First-principles data

calcium yttrium telluride (CaY2Te4) (Imma), 300 K
functional: r2SCAN+rVV10
upper cut-off frequency enclosing 50% of the integrated spectral thermal conductivity κ(ω): 37 1/cm
upper cut-off frequency enclosing 90% of the integrated spectral thermal conductivity κ(ω): 104 1/cm

Y-Mg-In compound YMgIn (P-62m)
functional: r2SCAN meta-GGA
phonon energy ħω below which 50% of the resistivity ρ(77 K) arises: 14 meV